Calculated properties

fluorite calcium difluoride, [111] axis strained uniaxially by -0.75% | LDA | energy relative to the unstrained cell 0.237 meV/atom | uniaxial stress, positive in tension -0.794 GPa
Sr₂ScAlO₆ [#225] | r²SCAN | density of states within about 0.2 eV of the Fermi level 0.763 states/eV per atom
Cs3KH4S4 [R3m] | r²SCAN | calculated band gap 3.55 eV
Ba₃Hf₂O₇ [#139] | GGA-PBEsol | formation energy -3.31 eV/atom